Crystal & Space group & Theory & Result \\
\hline
half-Heusler SnPdTi & F$\bar{4}$3m & DFT (r2SCAN) & gap slope with pressure 5.4 meV/GPa; calculated gap slope with log volume -0.71 eV; calculated least direct gap slope with log volume -2.08 eV; hydrostatic bulk modulus 131 GPa \\
Ti6CuGa & P4/mmm & DFT (r2SCAN) & formation energy -0.16 eV per atom \\
GaCu$_6$Si & Pmm2 & DFT (r2SCAN) & resistivity times mean free path along worst axis 10.6 ×10⁻¹⁶ Ω m² \\
AuGeS & Amm2 & DFT (r2SCAN) & states at the Fermi level 0.36 per eV per atom \\